We ran PBEsol on the (0 0 1) surface of CrB-type MnB (4.4 Å slab) and found that its average DOS within approximately ±0.2 eV of the Fermi level is 0.459 states/eV per atom, its spin polarization ratio near the Fermi energy is -2.34 % and its largest local spin magnetic moment μ_spin is 2.482 Bohr magnetons.
When the (1 1 0) surface of InZnCsP2 [C2/m, No. 12] (11.9 Å slab) is calculated with LDA, the calculated electronic band gap is 0.69 eV.
We ran optB88-vdW on a neutral Ir vacancy in Ru2IrSi3 [P4/mmm] (24-atom cell) and found that its average DOS within approximately ±0.4 eV of the Fermi level is 0.268 states/eV per atom.
We ran HSE06 on neutral H at an interstitial site in Hg5Cd3Te8 [Cm, No. 8] (32-atom host supercell, chemical potentials taken from the elemental phases) (remark: doubtful: it includes the strain energy of another functional's geometry) and found that its energy of formation is 1.58 eV.
When MgAuAg3 [Cmcm] is calculated with MACE-MPA-0 (machine-learned potential), the V/N is 18.0 Å³ per atom.
We ran r2SCAN on a Ti-on-Mo substitution in wolframite-type MoNiO4 (1 out of 8) (remark: not the ground state) and found that its unit cell dimension a is 4.529 angstrom, its unit-cell edge length b is 5.600 angstrom, its length of lattice vector c is 4.874 angstrom, its mean distance between the dopant and its 6 nearest neighbours is 1.995 angstrom and its per-atom volume change ΔV/V_0 is -1.781 %.
When the (100) surface of MgTiNi [P4/nmm] (6.0 Å film) is calculated with TM (remark: doubtful: it includes the strain energy of another functional's geometry), the γ_surf is 1.99 J m-2.
We ran PBEsol on the (11-20) surface of PtCo3Rh [R3m, No. 160] (3.9 Å slab) and found that its total magnetic moment per atom is 1.26 μ_B/atom.
When a neutral Se vacancy defect (site 5 of 5) in TiHf4Se10 [P-3m1, No. 164] (45-atom host supercell, chemical potentials taken from the elemental phases) is calculated with rVV10, the energy of formation is 3.45 eV.
When the (11-20) surface of LaYSeS [R3m] (8.0 Å film) is calculated with HSE06 (remark: doubtful: it includes the strain energy of another functional's geometry), the γ_surf is 1.00 J m-2.
When Pd6Ca2Ge3 [P-62m, No. 189] is calculated with SOGGA, the average DOS within approximately ±0.4 eV of the Fermi level is 0.478 states/eV per atom.
We ran PBEsol on a neutral Hf-on-Nb antisite in HfNbAu [P4/nmm] (24-atom cell, from the pure elements) and found that its energy of formation is 0.21 eV.
When a (001)-oriented slab of CuNiTe (≈12-Å-thick layer with the outermost Cu substituted by Mn, indices in the ordered crystal's lattice basis) is calculated with LDA, the total magnetic moment per atom is 0.71 μ_B/atom.
When Ge substituting for Ga in Mn2Co3Ga [P-3m1] (1 in 6) is calculated with r2SCAN, the average DOS within approximately ±0.4 eV of the Fermi level is 0.749 states/eV per atom, the spin polarization ratio near the Fermi energy is 30.11 %, the net spin magnetic moment per cell is 50.55 Bohr magnetons and the largest local spin magnetic moment μ_spin is 3.103 Bohr magnetons.
We ran r2SCAN+rVV10 on Ni2YB2C [I4/mmm, No. 139] and found that its average DOS within approximately ±0.2 eV of the Fermi level is 0.483 states/eV per atom.
When P substituting for C (site 2 of 4) in Ti4Ta3NbC8 [C2/m] (12.5% P) is calculated with r2SCAN+SOC, the average DOS within approximately ±0.4 eV of the Fermi level is 0.343 states/eV per atom.
We ran HISS on a neutral Ti vacancy defect in TiNa2GeO5 [P4/nmm, No. 129] (36-atom supercell) and found that its calculated widest gap in the density of states around E_F is 3.274 eV, its calculated ε(lowest unoccupied) − ε(highest occupied) is 0.754 eV, its net spin magnetic moment per cell is 4 Bohr magnetons and its largest local spin magnetic moment μ_spin is 1.792 Bohr magnetons.
We ran SevenNet-l3i5 (machine-learned potential) on MgFeO2 [P4/mmm] and found that its V/N is 9.9 Å³ per atom.
We ran r2SCAN on a neutral Hf vacancy defect in Pt3Ti2Hf3 [P63/mcm, No. 193] (32-atom supercell) and found that its average DOS within approximately ±0.4 eV of the Fermi level is 0.889 states/eV per atom.
When the (0 1 0) surface of Zn2HgSe3 [Cc, No. 9] (12.3 Å slab) is calculated with r2SCAN+rVV10, the E_vac − E_VBM is 5.82 eV.
We ran HSE06 on Sn2GeSi [P21/m, No. 11] and found that its formation energy from the elements is 0.08 eV atom⁻¹.
We ran SOGGA on the (11-20) surface of ZrCaP2 [R3m, No. 160] (7.6 Å slab) and found that its electron affinity is 3.64 eV.
We ran r2SCAN on the (1 0 1) surface of BiAu3Mg2 [P4/mmm, No. 123] (15.8 Å slab) and found that its WF is 3.89 eV.
We ran MS0 on Pt substituting for Ru in Mo2Ru3Ni3 [P-6m2] (1 in 9) and found that its average DOS within approximately ±0.4 eV of the Fermi level is 0.786 states/eV per atom.
When NbTiZr2N4 [P4mm, No. 99] is calculated with PBEsol, the calculated electronic band gap is 0.00 eV.
We ran HSE06 on the (11-20) surface of AlAg6 [R-3, No. 148] (11.3 Å slab) and found that its calculated electronic band gap is 0.00 eV.
When AlGaSe3 [C2/m, No. 12] is calculated with GAM, the conduction-band effective mass is 0.19 m_e.
When Ag2Au2Mg3 [R-3m, No. 166] is calculated with LDA (remark: doubtful: it includes the strain energy of another functional's geometry), the formation energy from the elements is -0.42 eV atom⁻¹.
When a Te-on-S substitution in Sc4PSe2S [P2/m, No. 10] (1 out of 4) is calculated with r2SCAN, the ΔE_sub is 2.22 eV.
When a 2D form of NiS6F2 [C2/m, No. 12] (2-layer slab) is calculated with rVV10 (remark: not the ground state), the electron affinity is 5.24 eV.
We ran r2SCAN on a neutral Mo vacancy defect in MoNbN [P4/nmm, No. 129] (24-atom supercell) and found that its average DOS within approximately ±0.4 eV of the Fermi level is 0.411 states/eV per atom.
When Cr substituting for Al in NiAl2O4 [I41/amd] (1 in 8) is calculated with vdW-DF-C09 (remark: doubtful: the smearing may have much effect on the result), the net spin magnetic moment per cell is 10.87 Bohr magnetons.